Simulation summary

formula & case & functional & remark & quadrupole coupling C_Q of ⁶⁷Zn [MHz] \\
\hline
amorphous-phase InGaZnO4 & Zn atom (bonded to 5 O; 3.04 Å from the defect) at an O vacancy holding one H (charge +1; as H on metal; the missing O was bonded to 2 In and 1 Zn; nearest metals In at 2.1 Å, In at 2.1 Å, Zn at 2.3 Å, Ga at 2.9 Å and Zn at 3.1 Å) & HSE06 on r2SCAN geometries & such values missed their lab check; a learned potential made the glass; the structure isn't a minimum in HSE06 & 21.8 \\